First-principles data

InLiCs2Cl6 in R-3m, No. 166 by r2SCAN -> directionally averaged hole effective mass (harmonic mean) 1.721 m0
WTiBi2O8 in C2, No. 5, uniaxial strain ∥ [010]: +1.2% by PBE -> first-shell W bond distance (max.) 1.890 Å, avg. transverse strain ε_T -0.177 %
Cr4O5 in Cmcm, No. 63 by PBE -> total magnetic moment per atom 1.5 Bohr magnetons per atom
NbTaP2 in Imm2, No. 44, uniaxial strain ∥ [010]: +1% by MACE-MPA-0 (machine-learned potential) (remark: without LO-TO splitting) -> highest phonon wavenumber at q = 0 (without LO–TO splitting) 306 cm⁻¹
GeSi2O6 in C2, No. 5, (001) in-plane biaxial strain of -1.6% by PBEsol -> a 8.527 Å, b lattice parameter 4.852 Å, c-axis lattice parameter 5.542 Å, mass per unit volume 3.256 g/cm³, average nearest-neighbor distance 1.638 Å, shortest Ge–X distance (X in the first shell) 1.739 Å
TaHfCN in P3m1, No. 156, P3m1 ordering, 25% unlike pairs by PBEsol -> a 3.047 Å, c-axis lattice parameter 5.735 Å, mass per unit volume 13.88 g/cm³, average nearest-neighbor distance 2.252 Å
PtPd4 in R-3m, +2% uniaxial strain along [0001] by PBEsol -> avg. transverse strain ε_T -0.617 %
Mo3WTaN5 in P3m1, No. 156 by PET-OMAD-S (machine-learned potential) -> formation energy per atom -0.7 eV per atom
wurtzite ZnO in P63mc, -1.5% biaxial strain in the (11-20) plane by PBE -> calculated min. direct gap 0.719 eV [observed: unstrained ZnO (wurtzite, P63mc): band gap 3.37 eV (bulk)]
FeCoO4, sheet, +1% biaxial strain in its plane by LDA -> average nearest-neighbor distance 1.838 Å, out-of-plane distance between the outermost atoms 1.835 Å, shortest O–X distance (X in the first shell) 1.829 Å, first-shell O bond distance (max.) 1.850 Å
In2PAs in R3m, No. 160 by PBE -> cell volume per atom 28 Å³/atom
Cu3Br2I in I4/mmm by MACE-MPA-0 (machine-learned potential) (remark: without LO-TO splitting) -> highest phonon wavenumber at q = 0 (without LO–TO splitting) 132 cm⁻¹